DFT results

formula; symmetry; case; method; remark; result
ZrCu5P; #123; -; PET-MAD-S 1.6 (machine-learned potential); -; "elastic constant C44 7.94 GPa; Poisson's ratio (Hill average) 0.428; longitudinal speed of sound in a polycrystal 4.406 km/s; transverse speed of sound in a polycrystal 1.560 km/s; elastic Debye temperature 217.8 K"
CrFeCoGe; #216; -; DFT (r2SCAN); doubtful: the cells may be in different spin or electronic states, so their differences needn't come from the stated change; volume 12.2 Å³/atom
CuAgZnSnS4; #82; -; GAM; -; formation energy -0.34 eV/atom
Al4PBiSb2; #115; -; DFT (LDA); -; bulk modulus 60 GPa
TiRhCu; #107; -; RPA@r²SCAN; -; formation energy -0.48 eV/atom
Rb2HfBr4I2; #12; uniaxial strain ε = -1.2% along [010]; DFT (r2SCAN); -; computed smallest direct gap 3.214 eV
Fr4ZnP2; #166; -; PET-MAD-S 1.6+D3(BJ) (machine-learned potential); -; volume 42.9 Å³/atom
Li2CdSnS4; #121; -; r²SCAN+D3(BJ); -; "mean electronic relative permittivity 4.689; long-wavelength refractive index (mean over directions) 2.166; birefringence (extraordinary less ordinary index) -0.088"